Simulation summary

1. amorphous-phase Ga$_2$O$_3$, Ga atom (neighbours O at 1.94, 1.96, 1.97, 2.02 and 2.24 Å; H at 1.65 Å; nearest metal Ga at 2.94 Å; 1.65 Å from the defect) at an O vacancy holding one H (charge 0; as H on metal; the missing O was bonded to 3 Ga; nearest metals Ga at 1.7 Å, Ga at 1.8 Å, Ga at 1.9 Å, Ga at 3.3 Å and Ga at 3.3 Å): r²SCAN (remark: not checked against measurements; a learned potential made the glass; this method's Ga and In couplings were 30 to 70% too small in two measured radicals; the isotropic part lacks core polarization; this form is never the stable one in HSE06) isotropic ⁶⁹Ga hyperfine coupling 567 MHz, principal ⁶⁹Ga hyperfine value (smallest in size) 548 MHz, principal ⁶⁹Ga hyperfine value (middle in size) 549 MHz, principal ⁶⁹Ga hyperfine value (largest in size) 605 MHz
2. InGaZnO$_4$ quenched into the amorphous state at 3 K ps⁻¹, Ga atom (neighbours O at 1.87, 1.90, 1.96, 1.96 and 2.02 Å; nearest metal In at 2.95 Å; 4.26 Å from the defect) at interstitial H (charge 0; as H on metal; nearest metals Zn at 1.8 Å, Ga at 2.7 Å, Zn at 2.8 Å, Ga at 3.1 Å and Ga at 3.2 Å): HSE06 on r2SCAN geometries (remark: a learned potential made the glass; this method's Ga and In couplings were 30 to 70% too small in two measured radicals; the isotropic part lacks core polarization; this form is never the stable one in HSE06) isotropic ⁶⁹Ga hyperfine coupling 6.3 MHz, principal ⁶⁹Ga hyperfine value (smallest in size) 4.0 MHz, principal ⁶⁹Ga hyperfine value (middle in size) 4.1 MHz, principal ⁶⁹Ga hyperfine value (largest in size) 10.6 MHz
3. indium gallium oxide (amorphous, 1 In per 5 Ga), Ga atom (neighbours O at 1.82, 1.88, 1.90, 1.91 and 2.34 Å; nearest metal Ga at 2.77 Å; 4.6 Å from the defect) at an O vacancy (charge +1; the missing O was bonded to 3 Ga; nearest metals Ga at 1.8 Å, Ga at 1.8 Å, Ga at 2.1 Å, Ga at 3.6 Å and Ga at 3.7 Å): LAK on r2SCAN geometries (remark: not checked against measurements; a learned potential made the glass; the isotropic part lacks core polarization; this form is never the stable one in HSE06) isotropic ⁶⁹Ga hyperfine coupling 108 MHz, principal ⁶⁹Ga hyperfine value (smallest in size) 106 MHz, principal ⁶⁹Ga hyperfine value (middle in size) 106 MHz, principal ⁶⁹Ga hyperfine value (largest in size) 114 MHz
4. gallium zinc oxide (amorphous, 5 Ga per 1 Zn), Ga atom (neighbours O at 1.84, 1.93, 1.93, 1.94 and 2.15 Å; nearest metal Ga at 2.87 Å; 2.54 Å from the defect) at interstitial H (charge 0; as H on metal; nearest metals Zn at 1.8 Å, Zn at 2.3 Å, Ga at 2.5 Å, Ga at 2.9 Å and Ga at 3.1 Å): LAK on r2SCAN geometries (remark: a learned potential made the glass; the isotropic part lacks core polarization; this form is never the stable one in HSE06) isotropic ⁶⁹Ga hyperfine coupling -29.2 MHz, principal ⁶⁹Ga hyperfine value (smallest in size) -28.3 MHz, principal ⁶⁹Ga hyperfine value (middle in size) -29.1 MHz, principal ⁶⁹Ga hyperfine value (largest in size) -30.1 MHz
5. gallium zinc oxide (amorphous, 2 Ga per 1 Zn), Ga atom (neighbours O at 1.76, 1.88 and 1.89 Å; nearest metal Ga at 2.88 Å; 1.39 Å from the defect) with the most spin in its sphere at an O vacancy (charge +1; the missing O was bonded to 2 Ga and 1 Zn; nearest metals Ga at 1.4 Å, Ga at 1.8 Å, Zn at 2.6 Å, Ga at 3.5 Å and Zn at 3.6 Å): HSE06 on r2SCAN geometries (remark: not checked against measurements; a learned potential made the glass; this method's Ga and In couplings were 30 to 70% too small in two measured radicals; the isotropic part lacks core polarization; this form is never the stable one in HSE06) isotropic ⁶⁹Ga hyperfine coupling 967 MHz, principal ⁶⁹Ga hyperfine value (smallest in size) 906 MHz, principal ⁶⁹Ga hyperfine value (middle in size) 908 MHz, principal ⁶⁹Ga hyperfine value (largest in size) 1086 MHz
6. gallium zinc oxide (amorphous, 1 Ga per 1 Zn), Ga atom (neighbours O at 1.78, 1.83 and 1.87 Å; nearest metal Ga at 2.83 Å; 2.29 Å from the defect) at an O vacancy holding one H (charge 0; as H on metal; the missing O was bonded to 2 Ga and 1 Zn; nearest metals Zn at 1.9 Å, Ga at 1.9 Å, Ga at 2.3 Å, Zn at 3.3 Å and Ga at 3.3 Å): r²SCAN (remark: not checked against measurements; a learned potential made the glass; this method's Ga and In couplings were 30 to 70% too small in two measured radicals; the isotropic part lacks core polarization; this form is never the stable one in HSE06) isotropic ⁶⁹Ga hyperfine coupling 493 MHz, principal ⁶⁹Ga hyperfine value (smallest in size) 444 MHz, principal ⁶⁹Ga hyperfine value (middle in size) 446 MHz, principal ⁶⁹Ga hyperfine value (largest in size) 590 MHz
7. amorphous In-Ga-Zn oxide (In:Ga:Zn = 1:4:1), Ga atom (neighbours O at 1.84, 1.85, 1.86 and 1.90 Å; nearest metal Ga at 3.13 Å; 3.4 Å from the defect) at interstitial H (charge 0; as a hydroxyl; nearest metals Ga at 2.1 Å, Ga at 2.4 Å, Zn at 2.4 Å, Ga at 2.6 Å and Ga at 3.3 Å): LAK on r2SCAN geometries (remark: not checked against measurements; a learned potential made the glass; it may ionize in a larger cell; the isotropic part lacks core polarization; this form is never the stable one in HSE06) isotropic ⁶⁹Ga hyperfine coupling 34.5 MHz, principal ⁶⁹Ga hyperfine value (smallest in size) 33.7 MHz, principal ⁶⁹Ga hyperfine value (middle in size) 34.2 MHz, principal ⁶⁹Ga hyperfine value (largest in size) 35.7 MHz
8. a-InGaZnO (In:Ga:Zn = 1:2:1), Ga atom (neighbours O at 1.82, 1.83 and 1.84 Å; nearest metal Zn at 2.79 Å; 1.87 Å from the defect) with the most spin in its sphere at an O vacancy (charge +1; the missing O was bonded to 1 In, 2 Ga and 1 Zn; nearest metals Ga at 1.9 Å, Zn at 2.0 Å, In at 2.3 Å, Ga at 2.5 Å and Ga at 3.1 Å): HSE06 on r2SCAN geometries (remark: not checked against measurements; a learned potential made the glass; this method's Ga and In couplings were 30 to 70% too small in two measured radicals; the isotropic part lacks core polarization; this form is never the stable one in HSE06) isotropic ⁶⁹Ga hyperfine coupling 757 MHz, principal ⁶⁹Ga hyperfine value (smallest in size) 709 MHz, principal ⁶⁹Ga hyperfine value (middle in size) 710 MHz, principal ⁶⁹Ga hyperfine value (largest in size) 852 MHz
9. a-InGaZnO (In:Ga:Zn = 2:2:1), Ga atom (neighbours O at 1.82, 1.83, 1.88 and 1.92 Å; nearest metal Ga at 3.08 Å; 2.44 Å from the defect) at interstitial H (charge 0; as H on metal; nearest metals In at 2.3 Å, Ga at 2.3 Å, In at 2.4 Å, Ga at 2.4 Å and Ga at 2.9 Å): HSE06 on r2SCAN geometries (remark: a learned potential made the glass; this method's Ga and In couplings were 30 to 70% too small in two measured radicals; the isotropic part lacks core polarization; this form is never the stable one in HSE06) isotropic ⁶⁹Ga hyperfine coupling -43.9 MHz, principal ⁶⁹Ga hyperfine value (smallest in size) -42.9 MHz, principal ⁶⁹Ga hyperfine value (middle in size) -44.2 MHz, principal ⁶⁹Ga hyperfine value (largest in size) -44.6 MHz
10. a-InGaZnO (In:Ga:Zn = 1:3:2), Ga atom (neighbours O at 1.79, 1.82 and 1.84 Å; nearest metal Ga at 2.67 Å; 1.87 Å from the defect) at an O vacancy (charge +1; the missing O was bonded to 2 Ga and 1 Zn; nearest metals Ga at 1.9 Å, Ga at 1.9 Å, Zn at 2.8 Å, Ga at 3.2 Å and Ga at 3.3 Å): LAK on r2SCAN geometries (remark: not checked against measurements; a learned potential made the glass; the isotropic part lacks core polarization; this form is never the stable one in HSE06) isotropic ⁶⁹Ga hyperfine coupling 584 MHz, principal ⁶⁹Ga hyperfine value (smallest in size) 523 MHz, principal ⁶⁹Ga hyperfine value (middle in size) 527 MHz, principal ⁶⁹Ga hyperfine value (largest in size) 703 MHz
11. amorphous In-Ga oxide (In:Ga = 2:1), Ga atom (neighbours O at 1.84, 1.85 and 1.87 Å; nearest metal Ga at 3.07 Å; 1.89 Å from the defect) with the most spin in its sphere at an O vacancy (charge +1; the missing O was bonded to 2 In and 2 Ga; nearest metals Ga at 1.8 Å, Ga at 1.9 Å, In at 2.6 Å, In at 2.9 Å and Ga at 3.4 Å): HSE06 on r2SCAN geometries (remark: not checked against measurements; a learned potential made the glass; this method's Ga and In couplings were 30 to 70% too small in two measured radicals; the isotropic part lacks core polarization; this form is never the stable one in HSE06) isotropic ⁶⁹Ga hyperfine coupling 1599 MHz, principal ⁶⁹Ga hyperfine value (smallest in size) 1532 MHz, principal ⁶⁹Ga hyperfine value (middle in size) 1535 MHz, principal ⁶⁹Ga hyperfine value (largest in size) 1731 MHz